Crystal & Symmetry & Method & Formation energy per atom [eV/atom] \\
\hline
Ba$_2$PN$_3$ & Cmcm, No. 63 & PET-OMat-S (machine-learned potential) & -0.85 \\